Calculated properties

formula & case & functional & result \\
\hline
first transition state in the aqueous cleavage of the Si-O bond of Si(CH3)2(OH)-OSi(OH)3 (a cluster model of a low-k organosilicate) by F⁻ with NH4⁺ & 3 further explicit waters, etchant at 1 mol/L, its parts already together, associative path; at this point: Si-F forms & B3LYP-D4/C-PCM & Si-O distance (bond to the leaving group) 1.662 Å; magnitude of the imaginary frequency 148 cm-1; Si-F distance (forming bond) 2.268 Å; angle between the forming bond and the bond to the leaving group 83 degrees \\
intermediate in the aqueous cleavage of the Si-O bond of SiH(CH3)2-OSiH3 (a cluster model of a silylated oxide or low-k film) by F⁻ & 3 further explicit waters, etchant at 1 mol/L, associative path; at this point: adduct & B3LYP-D4/C-PCM & Si-O distance (bond to the leaving group) 1.849 Å; Si-F distance (new bond) 1.886 Å; angle between the new bond and the bond to the leaving group 171 degrees \\
transition state for the gas-phase protolysis reaction Si(NH2)(OCH3)3 + NH3 → Si(NH2)2(OCH3)2 + CH3OH & singlet-state reaction & ωB97X-D3(BJ) & Si-O distance (breaking bond) 1.97 Å; Si-O Mayer bond order (breaking bond) 0.66; H-N distance (breaking bond) 1.25 Å; H-N Mayer bond order (breaking bond) 0.50; Si-N distance (forming bond) 1.87 Å; Si-N Mayer bond order (forming bond) 0.84 \\
second intermediate in the aqueous cleavage of the Si-O bond of Si(OSi(OH)3)2(OH)-OSi(OH)3 (a cluster model of SiO2) by water (helped by H3PO4) & 3 further explicit waters, etchant at 1 mol/L, associative path; at this point: adduct & B3LYP-D4/C-PCM & Si-O distance (bond to the leaving group) 1.877 Å \\
transition state for Si(OCH3)3(CH2CH2CH3) + cyclo[NHSiH2NHSiH2] → Si(OCH3)2(CH2CH2CH3)(NHSiH2NHSiH2OCH3) in the gas phase & singlet path, step 2 of 2; second reactant: a molecular model of a silazane ring of two Si; surface modeled: silicon nitride & ωB97X-D3(BJ) & Si-O distance (bond that the reaction breaks) 1.92 Å; Si-O Mayer bond order (bond that the reaction breaks) 0.56; Si-N distance (bond that the reaction breaks) 2.09 Å; Si-N Mayer bond order (bond that the reaction breaks) 0.53; Si-N distance (bond that the reaction forms) 1.87 Å; Si-N Mayer bond order (bond that the reaction forms) 0.84 \\
first transition state in the aqueous cleavage of the Si-O bond of Si(OSiH3)(CH3)2-OSiH3 (a cluster model of a low-k organosilicate) by HF2⁻ with NH4⁺ & 3 further explicit waters, etchant at 1 mol/L, its parts already together, associative path; at this point: Si-F forms and H transfer & B3LYP-D4/C-PCM & Si-O distance (bond to the leaving group) 1.691 Å; magnitude of the imaginary frequency 86 cm-1; Si-F distance (forming bond) 2.195 Å; angle between the forming bond and the bond to the leaving group 81 degrees \\
transition state 3 in the aqueous-phase Si–O scission of the SiO2 model cluster Si(OH)2F-OSiH3 by HF & 6 further explicit waters, etchant at 1 mol/L, associative path; at this point: Si-O breaks & B3LYP-D4/C-PCM & Si-O distance (bond to the leaving group) 2.207 Å; magnitude of the imaginary frequency 147 cm-1 \\
the second transition state in the aqueous cleavage of the Si-O bond of SiF3-OGa(OH)2(H2O) (a cluster model of a silicate of Ga) by water (helped by H3PO4) & 3 further explicit waters, etchant at 1 mol/L, associative path; at this point: 2 H transfers & B3LYP-D4/C-PCM & Si-O distance (bond to the leaving group) 1.671 Å; magnitude of the imaginary frequency 623 cm-1 \\
Si(OH)F2-OSiH3 + H3O⁺ (aq), TS3 of acid hydrolysis of Si-O, SiO2 cluster model & 2 further explicit waters, etchant at 1 mol/L, associative path; at this point: H transfer & B3LYP-D4/C-PCM & Si-O distance (bond to the leaving group) 1.830 Å; magnitude of the imaginary frequency 189 cm-1 \\
third transition state in the aqueous cleavage of the Si-O bond of Si(OH)3-OB(OH)2 (a cluster model of borosilicate glass) by HF2⁻ with NH4⁺ & 3 further explicit waters, etchant at 1 mol/L, its parts already together, associative path; at this point: Si-O breaks & B3LYP-D4/C-PCM & Si-O distance (bond to the leaving group) 2.235 Å; magnitude of the imaginary frequency 116 cm-1 \\
pre-reaction complex of the gas-phase reaction Si(CH3)3(OCH3) + SiCl(OSiH3)3 → SiCl(CH3)3 + Si(OCH3)(OSiH3)3 & singlet; second reactant: a molecular model of a chloride; surface modeled: silica & ωB97X-D3(BJ) & Si-O distance (bond that the reaction breaks) 1.67 Å; Si-O Mayer bond order (bond that the reaction breaks) 1.00; Si-Cl distance (bond that the reaction breaks) 2.05 Å; Si-Cl Mayer bond order (bond that the reaction breaks) 1.11; Si-Cl distance (bond that the reaction forms) 4.57 Å; Si-Cl Mayer bond order (bond that the reaction forms) 0.00 \\
second reaction intermediate (IM2) in the aqueous-phase Si–O scission of the SiO2 model cluster Si(OH)2F-OSi(OH)3 by H3PO4 & 4 further explicit waters, etchant at 1 mol/L, associative path; at this point: adduct & B3LYP-D4/C-PCM & Si-O distance (bond to the leaving group) 2.055 Å \\
the first intermediate in the aqueous cleavage of the Si-O bond of Si(OSiH3)F2-OSiH3 (a cluster model of SiO2) by acid hydrolysis with H3O⁺ & 4 further explicit waters, etchant at 1 mol/L, associative path; at this point: adduct & B3LYP-D4/C-PCM & Si-O distance (bond to the leaving group) 1.669 Å \\
first intermediate in the aqueous cleavage of the Si-O bond of Si(OH)F2-OH by two HF & 3 further explicit waters, etchant at 1 mol/L, its parts already together, associative path; at this point: adduct & B3LYP-D4/C-PCM & Si-O distance (bond to the leaving group) 1.675 Å \\
the intermediate in the aqueous cleavage of the Si-O bond of SiH(GeH3)2-OH (a cluster model of SiGe) by F⁻ & 3 further explicit waters, etchant at 1 mol/L, associative path; at this point: adduct & B3LYP-D4/C-PCM & Si-O distance (bond to the leaving group) 1.709 Å; Si-F distance (new bond) 1.812 Å; angle between the new bond and the bond to the leaving group 88 degrees \\
intermediate state in Si-O bond cleavage by OH⁻(aq) in SiO2 represented by the cluster Si(OH)3-OSi(OSiH3)3 & 3 further explicit waters, etchant at 1 mol/L, associative path; at this point: adduct & B3LYP-D4/C-PCM & Si-O distance (bond to the leaving group) 1.768 Å \\